Q: What does DFT-HSE06 give for a Ti–Al defect pair (Ti_Hf–Al_Hf) in ordered Hf0.5Zr0.5O2 (space group #7) (polar orthorhombic phase, Hf and Zr in alternate (001) planes, charge -2, spin 1/2, about C1 symmetry, nucleus: Al with 6 O at 1.89 to 2.10 Å, part of the defect, 3.61 Å from the atom with the most spin)?
A: The quadrupole coupling constant C_Q(²⁷Al) is -6.35 MHz, the asymmetry parameter η is 0.58 and the atomic spin population (Voronoi partitioning) is 0.000 electrons.

Q: What does LAK on r²SCAN geometries give for BP (F-43m) with 6.25% of the B atoms replaced by Sn (2.7×10²¹ cm⁻³) (periodically repeated neutral dopants, lattice constants fixed at the undoped r2SCAN values, no SOC) (remark: the same calculation in HSE06 missed its lab check)?
A: The electron Drude effective mass is 0.453 m0 and the unscreened plasma energy ħω_p is 2.86 eV.

Task: estimate the DD-PBE0 on HSE06 geometries result for Pb on Hf's site in monoclinic HfO2 (space group P21/c) (charge -1, spin 1/2, about C1 symmetry, nucleus: Pb with 7 O at 2.16 to 2.46 Å, part of the defect and with the most spin) (remark: this charge is never the stable one; the isotropic part lacks core polarization).
Answer: isotropic ²⁰⁷Pb hyperfine coupling a 43172 MHz and b for ²⁰⁷Pb (A∥ = a + 2b) 25.8 MHz

Task: estimate the HSE06-D3(BJ) on r²SCAN+rVV10 geometries result for a single Cl atom on suspended graphene containing a hexavacancy (one C6 ring removed) (position: landing site).
Answer: total spin magnetic moment 1 μB, largest antiparallel local magnetic moment (magnitude, within the PAW sphere) 0.56 μB and magnitude of the largest atomic moment in its PAW sphere 0.57 μB

Task: estimate the r²SCAN+rVV10 result for the band of the rock of CH3 bonded to C (mixed with the C-C stretch of CH3 bonded to C; rock of CH2 bonded to C and N; the higher in wavenumber of 2 such; 7 modes per cell) at the reacting site after the step Si-H* + Hf(NEt2)4 → Si-Hf(NEt2)3* + HNEt2 on Si(100)-(2×1), with one H on each dimer atom (1.2 nm² cell) (remark: the product may have lower forms).
Answer: share of the assigned vibration in the band 50 %

Q: What does HSE06 on r²SCAN geometries give for an O atom (bonded to 2 Ga and 1 Zn; 2.60 Å from the defect) at an O vacancy (charge +2; the missing O was bonded to 2 Ga and 1 Zn; nearest metals Zn at 2.1 Å, Ga at 2.4 Å, Ga at 2.6 Å, Ga at 2.9 Å and Ga at 3.2 Å) in amorphous gallium-zinc oxide (5:1 Ga:Zn) (remark: such values missed their lab check; a learned potential made the glass)?
A: The oxygen-17 quadrupolar coupling C_Q is 4.97 MHz.

Task: estimate the DFT-r2SCAN result for a vacancy–B defect pair (V_O–B_Si) in hafnon (hafnium orthosilicate) (defect charge of +1).
Answer: net atomic charge from Bader analysis for one O atom 1.5 Å from the center of the defect -1.51 e, average Bader charge of 2 O atoms 1.9 Å from the defect center -1.47 e, net atomic charge from Bader analysis for one Hf atom 2.7 Å from the center of the defect 2.73 e, average Bader charge of 2 O atoms 3.0 Å from the defect center -1.48 e, average Bader charge of 2 O atoms 3.2 Å from the defect center -1.48 e and net atomic charge from Bader analysis for one Hf atom 3.3 Å from the center of the defect 2.69 e

Task: estimate the DFT-PBEsol result for a rutile (100) TiO2/ZrO2 SL (space group P2, 7 then 1 cation planes repeated, stress-free, crystal axes of the rutile prototype) (remark: not checked against measurements; the rutile cell can't hold a distortion that may lower it).
Answer: a-axis lattice constant 4.628 angstrom, b lattice parameter 4.619 angstrom, c 2.991 angstrom, unit-cell volume per formula unit (V/Z) 31.96 Å^3 and maximum deviation from 90° of the angles between lattice vectors 0.1 degrees

Task: estimate the DFT-HSE06 result for a Li–Ca defect pair (Li_Ga–Ca_Ga) in beta-gallia (space group #12) (most favourable atomic arrangement for each defect charge) (remark: not checked against measurements).
Answer: relaxation volume (charge state -2, electron reservoir at the VBM) 13.2 Å^3 and relaxation volume of the defect with charge -2, electron chemical potential at the CBM -1.6 Å^3

Task: estimate the HSE06 (partly with r²SCAN force constants) + T-matrix and Boltzmann transport result for P incorporated on the Ga sublattice (P_Ga) in IGZO (space group #160) (modeled as ordered, q = +2 defects at 1E20/cm³, no phonon scattering by electrons or holes) (remark: the same calculation in r2SCAN missed its lab check on dopants that give free carriers; the defect's scattering is probably a little low; the real, disordered material conducts heat much less well).
Answer: average defect scattering rate of 0.5 THz phonons from the force-constant difference alone 0.018 ns⁻¹

Q: What does DFT-HSE06 give for a near-interface oxygen vacancy in the Al2O3/Ga-terminated GaAs(001) stack (5.9 Å into the amorphous Al2O3 from interface 2, the lower cation-terminated (001) face of GaAs against Al2O3, at a site bonded to 3 Al) (remark: one site in one model; shallow levels aren't counted; includes a wider rearrangement of the stack; a lower structure may be missing)?
A: The lowest-energy charge state over the entire GaAs bandgap is 2 e.

Task: estimate the r²SCAN with semicore states result for an O atom (bonded to 4 In at 2.03 to 2.28 Å) in amorphous indium-zinc oxide (5:1 In:Zn) (defect-free quenched configuration #5) (remark: such values missed their lab check; a learned potential made the glass).
Answer: oxygen-17 quadrupolar coupling C_Q -3.40 MHz

Task: estimate the r²SCAN-D4/SMD//B3LYP-D4 result for aqueous Ti-O scission with HCl as the etching species (Ti(OH)F2-OTi(OH)3 cluster for TiO2) (3 additional explicit water molecules, 1 M pre-associated etchant, alternative to the lowest pathway found, incoming group binds to the metal first) (remark: this method missed its lab check; the metal has fewer neighbors than in many solids, so may react far more easily than its film; the metal may hold too few waters; ωB97M-V's barriers on metals are below measured ones; forms with a further bridge, which can be much lower, were left out).
Answer: free energy of activation ΔG_act (25 °C, max. rise from reactants or any prior minimum) 61.5 kJ/mol

Task: estimate the LAK on r²SCAN geometries result for an In atom (bonded to 6 O at 2.11 to 2.22 Å) in amorphous indium-gallium oxide (2:1 In:Ga) (defect-free quenched configuration #3) (remark: such values missed their lab check, which had only other elements; a learned potential made the glass).
Answer: ¹¹⁵In NQCC (C_Q) 120 MHz

Task: estimate the DD-PBE0 on r²SCAN geometries result for amorphous GeSe with one added Co atom (charge state +1, E_F at midgap, averaged over the lowest-energy site of each cell) (remark: not checked against measurements; a learned potential made the glass; charge or spin leaves the guest in some cells).
Answer: solution energy relative to an isolated Co atom -4.25 eV

Q: What does r²SCAN ΔSCF on r²SCAN+rVV10 geometries give for an Ir atom (bonded to 6 O) of intact adsorbed Ir(acac)3 on adsorbate-free Ir(111) (surface concentration Γ = 0.63 nm⁻²) (remark: not checked against measurements; less sure for a transition metal in a compound)?
A: The core-level Ir 4f7/2 binding-energy shift (relative to Ir bonded to 6 O in gaseous Ir(acac)3, after adding the adsorbate-free surface's work function) is 0.05 eV, the initial-state part of the Ir 4f7/2 shift (relative to Ir bonded to 6 O in gaseous Ir(acac)3, after adding the adsorbate-free surface's work function) is 2.07 eV and the final-state (screening) part of the Ir 4f7/2 shift (relative to Ir bonded to 6 O in gaseous Ir(acac)3, after adding the adsorbate-free surface's work function) is -2.02 eV.